DFT results

Sb-doped 2H-MoS<sub>2</sub> (P63/mmc) with 1% of S sites substituted (3.7×10²⁰ cm⁻³), layered bulk, periodic dopants (q = 0), undoped r2SCAN+rVV10 cell, w/o SOC
functional: TASK on r2SCAN+rVV10 geometries
remark: not checked against measurements
Fermi level position below the valence band maximum: 0.231 eV
ε<sub>c</sub> − ε<sub>F</sub>: 1.411 eV

crystalline AlAs (F-43m) containing 6.25 Si_As impurities per hundred As sites (1.4×10²¹ cm⁻³), periodically repeated neutral dopants, lattice constants fixed at the undoped r2SCAN values, no SOC
functional: TASK on r2SCAN geometries
remark: not checked against measurements
Fermi level position below the valence band maximum: 0.176 eV
ε<sub>c</sub> − ε<sub>F</sub>: 2.406 eV